monoclinic Zr2PtCo (space group P2_1/m) | DFT-r2SCAN | average nearest-neighbor distance at the 9-coordinate Co site 2.755 Å